LiGdS$_{2}$ (space group R-3m) by r²SCAN shifted to the HSE06 gap => photon energy at which the direct absorption coefficient reaches 1 μm⁻¹ 3.43 eV, calculated absorption edge offset above E$_{g}$ 0.60 eV, photon energy at which the direct absorption coefficient reaches 10 μm⁻¹ 3.75 eV, direct absorption coefficient at 589 nm 0.00 per μm, ideal PCE at 0.5 μm absorber thickness (direct transitions only) 2.3 %
calcium orthotellurate (space group R-3) by r²SCAN shifted to the HSE06 gap => photon energy at which the direct absorption coefficient reaches 1 μm⁻¹ 6.00 eV, calculated absorption edge offset above E$_{g}$ 0.55 eV, photon energy at which the direct absorption coefficient reaches 10 μm⁻¹ 6.32 eV, direct absorption coefficient at 589 nm 0.00 per μm, ideal PCE at 0.5 μm absorber thickness (direct transitions only) 0.0 %
Na$_{2}$Ca$_{3}$Ta$_{2}$O$_{9}$ (space group R32) by r²SCAN shifted to the HSE06 gap => photon energy at which the direct absorption coefficient reaches 1 μm⁻¹ 5.51 eV, calculated absorption edge offset above E$_{g}$ 0.27 eV, photon energy at which the direct absorption coefficient reaches 10 μm⁻¹ 5.91 eV, direct absorption coefficient at 589 nm 0.00 per μm, ideal PCE at 0.5 μm absorber thickness (direct transitions only) 0.0 %
LiYbW$_{2}$O$_{8}$ (space group P2/c) by r²SCAN shifted to the HSE06 gap => photon energy at which the direct absorption coefficient reaches 1 μm⁻¹ 4.68 eV, calculated absorption edge offset above E$_{g}$ 0.04 eV, photon energy at which the direct absorption coefficient reaches 10 μm⁻¹ 7.70 eV, direct absorption coefficient at 589 nm 0.00 per μm, ideal PCE at 0.5 μm absorber thickness (direct transitions only) 0.0 %
beta-magnesium pyrophosphate by r²SCAN shifted to the HSE06 gap => photon energy at which the direct absorption coefficient reaches 1 μm⁻¹ 7.91 eV, calculated absorption edge offset above E$_{g}$ 0.42 eV, photon energy at which the direct absorption coefficient reaches 10 μm⁻¹ 9.38 eV, direct absorption coefficient at 589 nm 0.00 per μm, ideal PCE at 0.5 μm absorber thickness (direct transitions only) 0.0 %
Cu$_{3}$Zn$_{3}$(AsO$_{4}$)$_{4}$ (space group P2$_{1}$/c) by r²SCAN shifted to the HSE06 gap => photon energy at which the direct absorption coefficient reaches 1 μm⁻¹ 3.92 eV, calculated absorption edge offset above E$_{g}$ 0.03 eV, photon energy at which the direct absorption coefficient reaches 10 μm⁻¹ 4.16 eV, direct absorption coefficient at 589 nm 0.00 per μm, ideal PCE at 0.5 μm absorber thickness (direct transitions only) 0.1 %
K3ErY2Se6 (space group C2/m) by r²SCAN+rVV10 shifted to the HSE06 gap (remark: 4f levels left out) => photon energy at which the direct absorption coefficient reaches 1 μm⁻¹ 3.62 eV, calculated absorption edge offset above E$_{g}$ 0.86 eV, photon energy at which the direct absorption coefficient reaches 10 μm⁻¹ 3.70 eV, direct absorption coefficient at 589 nm 0.00 per μm, ideal PCE at 0.5 μm absorber thickness (direct transitions only) 0.6 %
Ag$_{2}$MgF$_{8}$ (space group P2$_{1}$/c) by r²SCAN shifted to the HSE06 gap => photon energy at which the direct absorption coefficient reaches 1 μm⁻¹ 3.32 eV, calculated absorption edge offset above E$_{g}$ 0.13 eV, photon energy at which the direct absorption coefficient reaches 10 μm⁻¹ 4.22 eV, direct absorption coefficient at 589 nm 0.00 per μm, ideal PCE at 0.5 μm absorber thickness (direct transitions only) 2.1 %
Pb$_{3}$(XeF$_{2}$)$_{11}$(PF$_{6}$)$_{6}$ (space group C2/m) by r²SCAN+rVV10 shifted to the HSE06 gap => photon energy at which the direct absorption coefficient reaches 1 μm⁻¹ 4.48 eV, calculated absorption edge offset above E$_{g}$ 0.06 eV, photon energy at which the direct absorption coefficient reaches 10 μm⁻¹ 4.61 eV, direct absorption coefficient at 589 nm 0.00 per μm, ideal PCE at 0.5 μm absorber thickness (direct transitions only) 0.0 %
Fr$_{2}$Na$_{3}$Cl$_{5}$ (space group Immm) by r²SCAN+rVV10 shifted to the HSE06 gap => photon energy at which the direct absorption coefficient reaches 1 μm⁻¹ 5.68 eV, calculated absorption edge offset above E$_{g}$ 0.11 eV, photon energy at which the direct absorption coefficient reaches 10 μm⁻¹ 6.85 eV, direct absorption coefficient at 589 nm 0.00 per μm, ideal PCE at 0.5 μm absorber thickness (direct transitions only) 0.0 %
C$_{12}$H$_{12}$CdN$_{10}$O$_{2}$ (space group P2$_{1}$/c) by r²SCAN+rVV10 shifted to the HSE06 gap => photon energy at which the direct absorption coefficient reaches 1 μm⁻¹ 4.42 eV, calculated absorption edge offset above E$_{g}$ 0.06 eV, photon energy at which the direct absorption coefficient reaches 10 μm⁻¹ 4.58 eV, direct absorption coefficient at 589 nm 0.00 per μm, ideal PCE at 0.5 μm absorber thickness (direct transitions only) 0.0 %
ordered Rb$_{0.5}$Li$_{0.5}$FeCl$_{4}$ (space group C2/m) by r²SCAN+U+rVV10 shifted to the HSE06 gap => photon energy at which the direct absorption coefficient reaches 1 μm⁻¹ 3.62 eV, calculated absorption edge offset above E$_{g}$ 0.09 eV, photon energy at which the direct absorption coefficient reaches 10 μm⁻¹ 3.86 eV, direct absorption coefficient at 589 nm 0.00 per μm, ideal PCE at 0.5 μm absorber thickness (direct transitions only) 0.8 %
C11H11BrS3Si (space group P-1) by r²SCAN+rVV10 shifted to the HSE06 gap => photon energy at which the direct absorption coefficient reaches 1 μm⁻¹ 4.28 eV, calculated absorption edge offset above E$_{g}$ 0.37 eV, photon energy at which the direct absorption coefficient reaches 10 μm⁻¹ 4.51 eV, direct absorption coefficient at 589 nm 0.00 per μm, ideal PCE at 0.5 μm absorber thickness (direct transitions only) 0.0 %
C$_{2}$H$_{10}$N$_{2}$O$_{6}$P$_{2}$Zn$_{2}$ (space group P2$_{1}$/c) by r²SCAN+rVV10 shifted to the HSE06 gap => photon energy at which the direct absorption coefficient reaches 1 μm⁻¹ 7.28 eV, calculated absorption edge offset above E$_{g}$ 0.18 eV, photon energy at which the direct absorption coefficient reaches 10 μm⁻¹ 7.42 eV, direct absorption coefficient at 589 nm 0.00 per μm, ideal PCE at 0.5 μm absorber thickness (direct transitions only) 0.0 %
K$_{2}$Ni(CO$_{3}$)$_{2}$ (space group R-3m) by r²SCAN+U shifted to the HSE06 gap => photon energy at which the direct absorption coefficient reaches 1 μm⁻¹ 5.18 eV, calculated absorption edge offset above E$_{g}$ 0.57 eV, photon energy at which the direct absorption coefficient reaches 10 μm⁻¹ 6.06 eV, direct absorption coefficient at 589 nm 0.00 per μm, ideal PCE at 0.5 μm absorber thickness (direct transitions only) 0.0 %
InHCl$_{4}$ (space group C2/c) by r²SCAN+rVV10 shifted to the HSE06 gap => photon energy at which the direct absorption coefficient reaches 1 μm⁻¹ 5.19 eV, calculated absorption edge offset above E$_{g}$ 0.07 eV, photon energy at which the direct absorption coefficient reaches 10 μm⁻¹ 5.53 eV, direct absorption coefficient at 589 nm 0.00 per μm, ideal PCE at 0.5 μm absorber thickness (direct transitions only) 0.0 %
UO$_{2}$Cl$_{2}$·H$_{2}$O (space group P2$_{1}$/m) by r²SCAN+rVV10 shifted to the HSE06 gap => photon energy at which the direct absorption coefficient reaches 1 μm⁻¹ 4.45 eV, calculated absorption edge offset above E$_{g}$ 0.22 eV, photon energy at which the direct absorption coefficient reaches 10 μm⁻¹ 4.61 eV, direct absorption coefficient at 589 nm 0.00 per μm, ideal PCE at 0.5 μm absorber thickness (direct transitions only) 0.0 %
SrH$_{2}$Cl$_{2}$ (space group C2/m) by r²SCAN+rVV10 shifted to the HSE06 gap => photon energy at which the direct absorption coefficient reaches 1 μm⁻¹ 7.52 eV, calculated absorption edge offset above E$_{g}$ 0.14 eV, photon energy at which the direct absorption coefficient reaches 10 μm⁻¹ 7.68 eV, direct absorption coefficient at 589 nm 0.00 per μm, ideal PCE at 0.5 μm absorber thickness (direct transitions only) 0.0 %
Ni$_{15}$Ti$_{4}$O$_{24}$ (space group P-3m1) by r²SCAN+U shifted to the HSE06 gap => photon energy at which the direct absorption coefficient reaches 1 μm⁻¹ 3.06 eV, calculated absorption edge offset above E$_{g}$ 0.27 eV, photon energy at which the direct absorption coefficient reaches 10 μm⁻¹ 3.76 eV, direct absorption coefficient at 589 nm 0.00 per μm, ideal PCE at 0.5 μm absorber thickness (direct transitions only) 3.7 %
Ba2Cu(PO4)2 (space group C2/m) by r²SCAN shifted to the HSE06 gap => photon energy at which the direct absorption coefficient reaches 1 μm⁻¹ 4.21 eV, calculated absorption edge offset above E$_{g}$ 0.05 eV, photon energy at which the direct absorption coefficient reaches 10 μm⁻¹ 4.21 eV, direct absorption coefficient at 589 nm 0.00 per μm, ideal PCE at 0.5 μm absorber thickness (direct transitions only) 0.0 %
thallium calcium chloride (space group Cmcm) by r²SCAN+rVV10 shifted to the HSE06 gap => photon energy at which the direct absorption coefficient reaches 1 μm⁻¹ 5.29 eV, calculated absorption edge offset above E$_{g}$ 0.25 eV, photon energy at which the direct absorption coefficient reaches 10 μm⁻¹ 5.74 eV, direct absorption coefficient at 589 nm 0.00 per μm, ideal PCE at 0.5 μm absorber thickness (direct transitions only) 0.0 %
calcium magnesium metasilicate (space group C2/c) by r²SCAN shifted to the HSE06 gap => photon energy at which the direct absorption coefficient reaches 1 μm⁻¹ 6.98 eV, calculated absorption edge offset above E$_{g}$ 0.48 eV, photon energy at which the direct absorption coefficient reaches 10 μm⁻¹ 8.16 eV, direct absorption coefficient at 589 nm 0.00 per μm, ideal PCE at 0.5 μm absorber thickness (direct transitions only) 0.0 %
Na2NiSnF8 (space group Cmmm) by r²SCAN+U shifted to the HSE06 gap => photon energy at which the direct absorption coefficient reaches 1 μm⁻¹ 5.70 eV, calculated absorption edge offset above E$_{g}$ 0.73 eV, photon energy at which the direct absorption coefficient reaches 10 μm⁻¹ 8.12 eV, direct absorption coefficient at 589 nm 0.00 per μm, ideal PCE at 0.5 μm absorber thickness (direct transitions only) 0.0 %
SrZrCl6 (space group R-3) by r²SCAN+rVV10 shifted to the HSE06 gap => photon energy at which the direct absorption coefficient reaches 1 μm⁻¹ 5.01 eV, calculated absorption edge offset above E$_{g}$ 0.08 eV, photon energy at which the direct absorption coefficient reaches 10 μm⁻¹ 5.05 eV, direct absorption coefficient at 589 nm 0.00 per μm, ideal PCE at 0.5 μm absorber thickness (direct transitions only) 0.0 %
CuMoTeO6 (space group P21212) by r²SCAN+rVV10 shifted to the HSE06 gap => photon energy at which the direct absorption coefficient reaches 1 μm⁻¹ 3.62 eV, calculated absorption edge offset above E$_{g}$ 0.11 eV, photon energy at which the direct absorption coefficient reaches 10 μm⁻¹ 3.85 eV, direct absorption coefficient at 589 nm 0.00 per μm, ideal PCE at 0.5 μm absorber thickness (direct transitions only) 0.8 %
C$_{16}$H$_{17}$NO$_{4}$S$_{2}$ (space group P-1) by r²SCAN+rVV10 shifted to the HSE06 gap => photon energy at which the direct absorption coefficient reaches 1 μm⁻¹ 3.18 eV, calculated absorption edge offset above E$_{g}$ 0.11 eV, photon energy at which the direct absorption coefficient reaches 10 μm⁻¹ 3.23 eV, direct absorption coefficient at 589 nm 0.00 per μm, ideal PCE at 0.5 μm absorber thickness (direct transitions only) 2.9 %
PbPuV2O8 (space group C2/m) by r²SCAN shifted to the HSE06 gap => photon energy at which the direct absorption coefficient reaches 1 μm⁻¹ 2.88 eV, calculated absorption edge offset above E$_{g}$ 0.08 eV, photon energy at which the direct absorption coefficient reaches 10 μm⁻¹ 4.61 eV, direct absorption coefficient at 589 nm 0.00 per μm, ideal PCE at 0.5 μm absorber thickness (direct transitions only) 4.3 %
CaLa2GeO6 (space group R-3) by r²SCAN shifted to the HSE06 gap => photon energy at which the direct absorption coefficient reaches 1 μm⁻¹ 6.53 eV, calculated absorption edge offset above E$_{g}$ 0.26 eV, photon energy at which the direct absorption coefficient reaches 10 μm⁻¹ 6.74 eV, direct absorption coefficient at 589 nm 0.00 per μm, ideal PCE at 0.5 μm absorber thickness (direct transitions only) 0.0 %
Tl$_{2}$Co$_{3}$Br$_{8}$ (space group C2/m) by r²SCAN+U+rVV10 shifted to the HSE06 gap => photon energy at which the direct absorption coefficient reaches 1 μm⁻¹ 3.24 eV, calculated absorption edge offset above E$_{g}$ 0.17 eV, photon energy at which the direct absorption coefficient reaches 10 μm⁻¹ 4.05 eV, direct absorption coefficient at 589 nm 0.00 per μm, ideal PCE at 0.5 μm absorber thickness (direct transitions only) 2.4 %
LiSrB$_{9}$O$_{15}$ (space group R3c) by r²SCAN shifted to the HSE06 gap => photon energy at which the direct absorption coefficient reaches 1 μm⁻¹ 8.09 eV, calculated absorption edge offset above E$_{g}$ 0.62 eV, photon energy at which the direct absorption coefficient reaches 10 μm⁻¹ 8.97 eV, direct absorption coefficient at 589 nm 0.00 per μm, ideal PCE at 0.5 μm absorber thickness (direct transitions only) 0.0 %
CrTa2O5N (space group P1) by r²SCAN+U shifted to the HSE06 gap => photon energy at which the direct absorption coefficient reaches 1 μm⁻¹ 3.53 eV, calculated absorption edge offset above E$_{g}$ 0.39 eV, photon energy at which the direct absorption coefficient reaches 10 μm⁻¹ 3.73 eV, direct absorption coefficient at 589 nm 0.00 per μm, ideal PCE at 0.5 μm absorber thickness (direct transitions only) 1.6 %
RbPu$_{2}$F$_{7}$ (space group Cmmm) by r²SCAN shifted to the HSE06 gap => photon energy at which the direct absorption coefficient reaches 1 μm⁻¹ 4.04 eV, calculated absorption edge offset above E$_{g}$ 0.31 eV, photon energy at which the direct absorption coefficient reaches 10 μm⁻¹ 6.66 eV, direct absorption coefficient at 589 nm 0.00 per μm, ideal PCE at 0.5 μm absorber thickness (direct transitions only) 0.1 %